At the PBEsol ΔSCF on r²SCAN geometries level, an Al atom (bonded to 1 O at 1.82 Å and 8 Ti at 2.70 to 3.16 Å; bonded to the added O; in the electrode's outer plane) at interstitial O (1.8 Å into the amorphous HfO2 from the electrode's outer plane) in a stack of amorphous HfO2 between Ti3AlC(001) electrodes (remark: atoms' shifts narrowly missed their lab check; one small model of the interface; the stack's own moments are left out) shows a core-level Al 2p binding energy (from the Fermi level, calibrated to one measured line) of 72.93 eV.